Simulation summary

PBEsol gives HfNiGeSi (P2_1/m, no. 11) an a-axis length of 5.517 angstrom, a b of 3.673 angstrom, a c-axis length of 6.402 angstrom, a ρ_calc of 8.650 g/cm3, a mean NN distance of 2.421 angstrom and a lattice angle β of the conventional cell of 90.02 °. MACE-MPA-0+D3(BJ) (machine-learned potential) predicts that Li2ReCl6 (R-3) has a Voigt–Reuss–Hill shear modulus of 7.67 GPa, a Hill Young's modulus EH of 19.92 GPa, a C11 of 49.59 GPa, a C12 of 15.46 GPa, a C13 of 4.03 GPa and a C33 of 20.30 GPa. revTPSS predicts that As replacing S (AsS) (site 2 of 2) in SnSSe (P3m1, no. 156) (sublattice concentration 1/8) has a calculated ε(lowest unoccupied) − ε(highest occupied) of 0.000 eV. LDA predicts that HfTaSe4 (C2/m, no. 12) has an electronic DOS in a window of about ±0.2 eV centered on the Fermi energy of 0.328 states/eV per atom. PW91 gives the (001) surface of MgCuAl2 (Cmcm) (3.6 Å film) (remark: doubtful: it includes the strain energy of another functional's geometry) a surface energy of 1.40 J/m². PBE gives a neutral In antisite on the Ga site (InGa) in InGaBAs3 (P3m1, no. 156) (relative to the pure elements, supercell of 24 atoms) a formation energy E_f of 0.64 eV. EAM (force field) gives the (110) surface of FeCu3 (P4/mmm) (5.4 Å film) a surface energy of 1.55 J/m². PBE+D3(BJ) predicts that Al2SeS (P-6m2, no. 187) (-2.25% biaxial strain in the (0001) plane) has an a-axis length of 3.555 angstrom and a c-axis length of 16.23 angstrom. r²SCAN+rVV10+SOC gives InI (Cmcm, no. 63) a heat of formation of -0.71 eV atom⁻¹. When it is measured, the formation enthalpy is -116.3 kJ/mol (298 K). LDA gives a (100)-oriented film of RbGaF4 (thickness ≈ 7 Å, indices referred to the ordered cell, Cl substituted for the outermost F) (remark: doubtful) a mean NN distance of 2.038 angstrom, a thickness between the outermost atoms of 7.579 angstrom and a substituent–host NN distance in the slab of 2.265 angstrom. WC gives the (100) surface of MnFeNi (I4mm) (3.6 Å film) an E_vac − EF of 3.87 eV. PBE gives a (100) slab of MnP-type NiSi (thickness t = 10.2 Å) a surface energy of 2.13 J/m². LDA predicts that Br substituting for Te (10-fold site) in In4PbTe3 (I4/mcm) (8.33% Br) has a calculated ε(lowest unoccupied) − ε(highest occupied) of 0.000 eV. PET-OMat-S (machine-learned potential) gives Ti2MoWS8 (Pm, no. 6) (remark: doubtful: it includes the strain energy of another functional's geometry) a heat of formation of -0.98 eV atom⁻¹. LDA predicts that a (100) slab of CdHg4S5 (Imm2, no. 44) (thickness t = 4.2 Å) has a VBM depth below vacuum of 5.82 eV. PET-OMat-S (machine-learned potential) predicts that a neutral Al monovacancy (VAl) in AlAs (I-4m2, no. 119) (+1.5% biaxial (001) strain, 32-atom supercell, As-rich conditions) has a formation energy E_f of 3.23 eV. PBEsol gives SrLaCuO4 (I4mm) an a-axis length of 3.828 angstrom and a c-axis length of 12.32 angstrom. PBE predicts that CuInSSe (R3m, no. 160) has an a-axis length of 4.024 angstrom and a c-axis length of 20.10 angstrom. HSE06@PBE gives a (110)-oriented film of InSb (around 12 Å in thickness) a calculated smallest valence-to-conduction band gap at the same k-point of 0.899 eV. PBE gives a neutral In monovacancy (VIn) (site 2 of 2) in InAl2N3 (Cm, no. 8) (36-atom supercell) (remark: doubtful: the moment doesn't fit the electron count, so bands are partly filled on this k-mesh) a calculated largest Eg near the Fermi energy of 1.112 eV and a calculated ε(lowest unoccupied) − ε(highest occupied) of 0.000 eV. r²SCAN gives a (100) slab of KMgBi (P4/nmm, no. 129) (thickness t = 7.3 Å) a mean NN distance of 3.126 angstrom, a slab thickness d between the centres of the outermost atoms of 5.194 angstrom and a min. internuclear distance of 2.812 angstrom. PBE+D3(BJ) predicts that an isolated sheet of WMoSe3Te (Pmc2_1, no. 26) (2L) (remark: doubtful) has a VBM depth below vacuum of 5.26 eV. PBE+D3(BJ) predicts that HfS3 (P2_1/m, no. 11) has a mean interlayer distance of 8.806 angstrom. LDA gives Ga2Al2SbAs3 (Cm) (remark: doubtful: it includes the strain energy of another functional's geometry) a formation energy referenced to the Cm phases of GaAlSb2 and GaAlAs2 of 11.48 meV atom⁻¹. PBE gives the (100) surface of monoclinic InGaO3 (C2/m) (12.9 Å film) a VBM depth below vacuum of 6.67 eV. MACE-MPA-0 (machine-learned potential) predicts that a neutral P monovacancy (VP) in CaNiZnP2 (I-4m2, no. 119) (relative to the pure elements, supercell of 25 atoms) has a formation energy E_f of 0.33 eV. PBEsol gives a neutral Mo antisite on the W site (MoW) (site 3 of 3) in W3MoS2Se6 (P3m1, no. 156) (relative to the pure elements, supercell of 36 atoms) (remark: doubtful: it includes the strain energy of another functional's geometry) a formation energy E_f of -0.34 eV. GLLB-SC predicts that W2MoS6 (Cm, no. 8) has a calculated smallest valence-to-conduction band gap at the same k-point of 1.985 eV. LDA predicts that the (11-20) surface of AlBAs2 (R3m) (12.8 Å film) has an EA of 4.79 eV. LDA gives CdZnS2 (P3m1, no. 156) a calculated largest Eg near the Fermi energy of 1.135 eV and a calculated ε(lowest unoccupied) − ε(highest occupied) of 1.135 eV. LDA predicts that Pt3SSe5 (P3m1) has an electronic DOS in a window of about ±0.4 eV centered on the Fermi energy of 0.251 states/eV per atom. r²SCAN gives an isolated sheet of BP (P-6m2, no. 187) (number of layers: 1) a VBM depth below vacuum of 5.27 eV.